Simulation summary

We ran transition-state theory on r²SCAN+rVV10 on a single Sb adatom at an A step (with a square microfacet) of Ir(111) (remark: this method missed its lab check on barriers) and found that its rate per path of hopping on the terrace (25 °C) is 2.6e+06 s⁻¹, its rate per path of hopping on the terrace (100 °C) is 4e+07 s⁻¹, its rate per path of hopping on the terrace (250 °C) is 9.3e+08 s⁻¹ and its rate per path of hopping on the terrace (400 °C) is 5.3e+09 s⁻¹.